formula	space group	system	theory	remark	result
Al0.0625Ga0.9375N/AlN heterostructure, coherently strained to (0001)-oriented AlN	-	-	HSE06 + SOC	-	conduction band step from Al0.0625Ga0.9375N to AlN 1.35 eV; calculated band gap E_g of Al0.0625Ga0.9375N 3.45 eV; calculated band gap E_g of AlN 5.64 eV
loellingite FeAs2 (010)/cubic Si (110) interface, coincidence cell 2	-	-	r2SCAN+rVV10 with HSE06 band edges	-	valence band step from Si to FeAs2 -0.636 eV; conduction band step from Si to FeAs2 -0.428 eV
delafossite PtCoO2 (01-12)/orthorhombic YF3 (010) interface	-	-	r2SCAN+rVV10	this method failed a lab check: work of separation	ideal work of separation 0.870 J/m2
4H-SiC channel with an amorphous Ga2Zr2O7 dielectric	-	-	r2SCAN with hybrid band edges	a learned potential made the glass	hole barrier height 2.28 eV
tetragonal Nb5Se4 (100)/fcc Al (110) interface	-	-	r2SCAN+rVV10	-	ideal work of separation 1.07 J/m2; d_min (film–substrate) 2.62 Å; Φ(Nb5Se4) − Φ(Al) -0.123 eV
LiGaO2 (100)–Pd (111) interface	-	-	r2SCAN+rVV10	-	interfacial distance 2.06 Å
cubic GaN (110)/orthorhombic BaTiO3 (010) interface	-	-	r2SCAN+rVV10 with HSE06 band edges	-	valence band step from BaTiO3 to GaN 1.69 eV; conduction band step from BaTiO3 to GaN 1.18 eV
Zr2Mn3Ni	R-3m	-	r2SCAN	-	enthalpy of formation -0.25 eV atom⁻¹
cubic Lu2Ti2O7 (100)/cubic BaTe (100) interface	-	-	r2SCAN+rVV10	-	ideal work of separation 0.814 J/m2; d_min (film–substrate) 2.41 Å; interface dipole Δ 0.0767 eV
ilmenite-type CuVO3	R-3	-	HSE06	-	calculated electronic band gap 1.45 eV
pyrite-type RuSe2 (100)/spinel ZnCr2O4 (100) interface	-	-	r2SCAN+rVV10 with HSE06 band edges	-	valence band step from ZnCr2O4 to RuSe2 0.908 eV; conduction band step from ZnCr2O4 to RuSe2 -2.12 eV
LaPO4 (001)–Cr (110) interface	-	-	r2SCAN+rVV10 with HSE06 band edges	-	n-type Schottky barrier height 2.83 eV
hexagonal LaGa2 (10-12)/bcc W (100) interface, coincidence cell 4	-	-	r2SCAN+rVV10	-	ideal work of separation 4.15 J/m2; d_min (film–substrate) 2.59 Å; Φ(LaGa2) − Φ(W) -0.719 eV
orthorhombic GeS (100) covered by rutile RuO2 (101)	-	-	r2SCAN+rVV10 with HSE06 band edges	this method failed a lab check: a barrier's change between two metals on one substrate	n-type Schottky barrier height 0.591 eV; p-type Schottky barrier height 1.10 eV
Zn0.4375Cd0.5625Se/Cd0.375Mg0.625S0.3125Se0.6875 on InP(001)	-	-	HSE06 + SOC	-	conduction band step from Zn0.4375Cd0.5625Se to Cd0.375Mg0.625S0.3125Se0.6875 0.478 eV; valence band step from Cd0.375Mg0.625S0.3125Se0.6875 to Zn0.4375Cd0.5625Se 0.593 eV; calculated band gap E_g of Zn0.4375Cd0.5625Se 1.68 eV; calculated band gap E_g of Cd0.375Mg0.625S0.3125Se0.6875 2.75 eV
cubic CsF (100)/cubic Ge (110) interface, coincidence cell 3	-	-	r2SCAN+rVV10 with HSE06 band edges	-	valence band step from Ge to CsF -2.37 eV; conduction band step from Ge to CsF 4.31 eV
SnSe2/Mo0.75W0.25Se2 bilayer	-	-	r2SCAN+rVV10	-	E_bind 15.1 meV Å⁻²; interlayer distance 3.50 Å; interface dipole Δ 0.00402 eV
tetragonal InGaP2 (001) [zincblende (100)]/chalcopyrite CuBS2 (110) interface	-	-	r2SCAN+rVV10 with HSE06 band edges	-	valence band step from CuBS2 to InGaP2 0.631 eV; conduction band step from CuBS2 to InGaP2 -0.325 eV
rhombohedral Y2C (0001)/wurtz-stannite Cu2CdSiS4 (010) interface	-	-	r2SCAN+rVV10	-	d_min (film–substrate) 2.72 Å; interface dipole Δ -0.396 eV
Cr3Pt in contact with amorphous SiO2	-	-	r2SCAN	a learned potential made the glass	gate electrode EWF 4.30 eV; vacuum work function of the separated metal slab 4.39 eV; W_sep (unrelaxed) 1.07 J/m2
InOBr/SnSe2 bilayer	-	-	r2SCAN+rVV10 with HSE06 band edges	-	conduction band step from SnSe2 to InOBr 0.747 eV
paraelectric BaAl2O4 (0001)/orthorhombic GeS (100) interface	-	-	r2SCAN+rVV10	-	ideal work of separation 0.730 J/m2; d_min (film–substrate) 1.92 Å; interface dipole Δ -2.75 eV
Ti3N2	R-3c	(11-26) slab	r2SCAN	-	E_surf 2.46 J/m2
R3m GeTe(11-20) on Aea2 Si2CN4(100)	-	-	r2SCAN+rVV10 with HSE06 band edges	-	valence band step from Si2CN4 to GeTe 2.14 eV; conduction band step from Si2CN4 to GeTe -2.92 eV